First-principles data

Within r2SCAN with HSE06 band edges, In vacancy in Sr2InTaO6 [P21/c] (in the growth that favours it most) (remark: further charges may be stable) is found to have a formation energy for EF in the middle of the band gap of 0.55 eV.